Computed values

When a Ga atom (bonded to 4 O and 1 H; to 4 O without the defect; 1.88 Å from the defect) at interstitial H (charge -1; as H on metal; nearest metals Zn at 1.7 Å, Ga at 1.9 Å, Zn at 2.4 Å, Ga at 2.5 Å and In at 3.4 Å) in amorphous InGaZnO_x (In/Ga/Zn molar ratio 1/2/1) is calculated with DFT-r2SCAN (remark: such values missed their lab check; a learned potential made the glass; usually not the lowest form at this charge), the quadrupole coupling C_Q of ⁷¹Ga is -20.9 MHz and the field-gradient asymmetry η is 0.60.
When a Ga atom (bonded to 5 O; 3.26 Å from the defect) at interstitial H (charge -1; as a hydroxyl; nearest metals Ga at 2.5 Å, Ga at 2.6 Å, In at 2.9 Å, In at 3.1 Å and Ga at 3.3 Å) in amorphous In-Ga mixed oxide with a molar In-to-Ga ratio of 1:2 is calculated with DFT-r2SCAN (remark: such values missed their lab check; a learned potential made the glass; it may ionize in a larger cell; metals trap two of the electrons, and in HSE06 such forms are almost never as stable as charge +1), the quadrupole coupling C_Q of ⁷¹Ga is -14.6 MHz and the field-gradient asymmetry η is 0.78.